hybrid DFT (HSE06) gives Nb(Si) in 4H-SiC (4H polytype, charge -1, spin 1, on the quasi-cubic site of Si, about C3v symmetry, nucleus: Nb with 5 C at 2.08 to 2.78 Å, part of the defect and with the most spin) (remark: transition-metal guests' couplings missed their lab check; much of the isotropic part may be the PAW potential's error; the PAW potential put a test molecule's isotropic part far off; the orbital term is left out, and may be large) a principal ⁹³Nb hyperfine value (smallest in size) of -90.9 MHz, a principal ⁹³Nb hyperfine value (middle in size) of -158 MHz, a principal ⁹³Nb hyperfine value (largest in size) of -158 MHz and a core-polarization part of the isotropic ⁹³Nb hyperfine coupling of -31.2 MHz.

hybrid DFT (HSE06) predicts that the C(O)–Nb(Hf) center in monoclinic HfO2 (P2_1/c, no. 14) (charge +2, spin 1/2, on the O site with 3 Hf at a mean 2.08 Å, about C1 symmetry, nucleus: Nb with 6 O at 1.99 to 2.19 Å and 1 C at 2.02 Å, part of the defect, 2.02 Å from the atom with the most spin) (remark: transition-metal guests' couplings missed their lab check; much of the isotropic part may be the PAW potential's error; the PAW potential put a test molecule's isotropic part far off; the orbital term is left out, and may be large) has a principal ⁹³Nb hyperfine value (smallest in size) of -14.6 MHz, a principal ⁹³Nb hyperfine value (middle in size) of 20.0 MHz, a principal ⁹³Nb hyperfine value (largest in size) of 33.8 MHz and a core-polarization part of the isotropic ⁹³Nb hyperfine coupling of -3.54 MHz.

hybrid DFT (HSE06) gives Nb on Zr's site next to interstitial O in monoclinic ZrO2 (P21/c) (charge 0, spin 1/2, about C1 symmetry, nucleus: Nb with 7 O at 1.92 to 2.39 Å, part of the defect, 3.72 Å from the atom with the most spin) (remark: transition-metal guests' couplings missed their lab check; this charge is never the stable one) a principal ⁹³Nb hyperfine value (smallest in size) of -0.09 MHz, a principal ⁹³Nb hyperfine value (middle in size) of 0.62 MHz, a principal ⁹³Nb hyperfine value (largest in size) of -0.66 MHz and a core-polarization part of the isotropic ⁹³Nb hyperfine coupling of 0.04 MHz.

hybrid DFT (HSE06) gives Nb(Mg) in MgO (charge 0, spin 3/2, about Oh symmetry, nucleus: Nb with 6 O at 2.21 Å, part of the defect and with the most spin) (remark: transition-metal guests' couplings missed their lab check; much of the isotropic part may be the PAW potential's error; the PAW potential put a test molecule's isotropic part far off; the orbital term is left out, and may be large) a principal ⁹³Nb hyperfine value (smallest in size) of -245 MHz, a principal ⁹³Nb hyperfine value (middle in size) of -245 MHz, a principal ⁹³Nb hyperfine value (largest in size) of -245 MHz and a core-polarization part of the isotropic ⁹³Nb hyperfine coupling of -37.9 MHz.